HSEsol gives CaLaPdZn2 (space group Imm2) an atomic volume of 22 Å3/atom.